DFT results

Crystal; Space group; Functional; Photon energy at which the direct absorption coefficient reaches 1 μm⁻¹ [eV]; Calculated E_onset − E_g [eV]; Photon energy at which the direct absorption coefficient reaches 10 μm⁻¹ [eV]; Direct optical absorption coefficient α at λ = 589 nm [per μm]; Ideal PCE at 0.5 μm absorber thickness (direct transitions only) [%]
UCl₃·6H₂O; P2/c, monoclinic; r²SCAN+rVV10 shifted to the HSE06 gap; 3.01; 0.20; 3.82; 0.00; 2.8
Cs₂RbFe(CN)₆; P2₁/c, monoclinic; r²SCAN shifted to the HSE06 gap; 3.18; 0.06; 4.78; 0.00; 0.5